First-principles data

Within r2SCAN, chlorine incorporated in place of oxygen in an amorphous InGaZnO4 network quenched at 270 kelvin per picosecond (averaged over sites) (remark: a learned potential made the glass; not checked against measurements) is found to have a Fermi level, counted upwards from the conduction band minimum, at which the ion takes two electrons and parts into a neutral O vacancy and a distant ion (charge +1) of 0.62 eV.